Computed values

Within PBE+U, Mn3Co4AgO12 (Im-3, cubic) is found to have a net spin moment of 0.90 Bohr magnetons per atom.
Within DFT-LDA, TiAgCoAl (P4mm) is found to have a net spin moment of 0.00 Bohr magnetons per atom.
Within DFT-LDA, BiMnO3 (R3m, rhombohedral) is found to have a net spin moment of 0.80 Bohr magnetons per atom. In experiments on BiMnO3 (perovskite), the saturation moment per atom is 0.72 μB.
Within DFT-LDA, ZrMoMn2Ru4 (R-3m, rhombohedral) ((0001) biaxial strain, ε = -0.75%) is found to have a net spin moment of 0.97 Bohr magnetons per atom.
Na2CoV2O7 (P-42_1m, tetragonal) was studied in PBE+U, where its net spin moment equals 0.25 Bohr magnetons per atom.
LaGdO3 (P3m1, trigonal) was studied in HSE03, where its net spin moment equals 1.40 Bohr magnetons per atom.
Within PBE+U, NaNi5F12 (Cmmm, orthorhombic) is found to have a net spin moment of 0.50 Bohr magnetons per atom.
Within DFT (PBEsol), MnFeCoNi9 (P4mm) is found to have a net spin moment of 1.10 Bohr magnetons per atom.